First-principles data

According to r2SCAN meta-GGA, Gd2Zr2O7 (Fd-3m) has a quadrupole coupling size (Zr) of 66.2 MHz and a highest NQR line (Zr) of 19.9 MHz. According to HSE06 hybrid DFT, Cs2CuHgCl6 (cesium copper mercury chloride) (I4/mmm, No. 139) has a theoretical band gap of 2.30 eV. According to r2SCAN meta-GGA, Rb2ZnSe2O6 (R-3m, No. 166) has an energy above hull of 0.0 meV/atom, a cohesive energy of 3.71 eV/atom and a density of 4.67 g/cm³. According to r2SCAN meta-GGA, kappa-Mo4Zr9P has a reflectance (450 nm) of 56 %, a reflectance (550 nm) of 59 %, a reflectance (633 nm) of 58 % and a reflectance (650 nm) of 58 %. At the r2SCAN meta-GGA level, PaYN2Te (I4mm, No. 107) shows an electrons per atom (filled shells, N 2p) of 3.8, a band centre from the valence band top (filled shells, N 2p) of -2.68 eV, an electrons per atom (filled shells, Te 5s) of 1.7, a band centre from the valence band top (filled shells, Te 5s) of -10.44 eV, an electrons per atom (filled shells, Te 5p) of 4.5 and a band centre from the valence band top (filled shells, Te 5p) of -1.92 eV. According to r2SCAN meta-GGA, intermetallic LaCu6Al5 (Fddd, No. 70) has a width of hyperbolic range of 0.00 eV and a mean interband ε2 from 800 to 2500 nm of 43. At the r²SCAN+rVV10 level, Li8NpTe6 (lithium neptunium telluride) (R-3, No. 148) shows a hole mass (in the ab plane) of 3.3 m_e and a hole mass (along c) of 2.4 m_e. At the r2SCAN meta-GGA level, intermetallic Mo2Ni5Pt2 (C2/m, No. 12) shows a states at Fermi level with spin-orbit coupling of 1.01 per eV per atom.